Computed values

[HSE06@PBE] NaGe2N3 in Cmc21, (110) surface, 10.1 Å film: ionization potential = 5.57 eV
[PBE] WHfN2 (11-20) surface in P-6m2, 3.7 Å film: density of states within about 0.2 eV of the Fermi level = 0.558 states/eV per atom
[r2SCAN] fluorite-type cobalt disilicide (111) surface, 12.3 Å film: surface energy = 1.69 J/m²
[PBE] MoNbO4, 2D sheet: work function = 7.26 eV
[LDA] Ir2MoZrSi2 (100) surface in Pmn21, 7.6 Å film: density of states within about 0.2 eV of the Fermi level = 0.745 states/eV per atom
[PBEsol] HfTiN in Cmmm, (100) surface, 7.0 Å film: mean distance to the nearest neighbour = 2.097 Å, distance between the film's outermost nuclei = 5.978 Å, shortest distance between two atoms = 1.989 Å
[HSE06] α-copper indium diselenide (110) surface, 8.2 Å film: electron affinity = 4.10 eV [observed: CuInSe2 (chalcopyrite, I-42d): electron affinity 4.58 eV (300 K)]
[r2SCAN] tetragonal WO3 in P4/ncc, (100) surface, 13.1 Å film: surface energy = 0.95 J/m²